Crystal & Space group & Theory & C$_{33}$ [GPa] & C$_{44}$ [GPa] & VRH Poisson's ratio & Aggregate compressional wave velocity V$_{P}$ [km s⁻¹] & Shear sound speed (polycrystalline) [km s⁻¹] & Elastic Debye temperature θ$_{D}$ [K] \\
\hline
Zr$_{4}$In$_{3}$ & P6/mmm, No. 191 & PBEsol & 217.9 & 68.15 & 0.217 & 5.162 & 3.103 & 367.4 \\